At the r2SCAN level, K3NbO2S2 [Fmm2] shows a formation energy of -1.97 eV/atom. At the PBEsol level, Co2AlSi [P4/mmm] shows a formation energy of -0.64 eV/atom. At the MACE-MPA-0 (machine-learned potential) level, W2Cu3Pt9Ni2 [Fmm2] shows a formation energy of -0.14 eV/atom. According to HSE06, NbRu2NiAl2 [Amm2] (remark: doubtful: it includes the strain energy of another functional's geometry) has a formation energy of -0.70 eV/atom.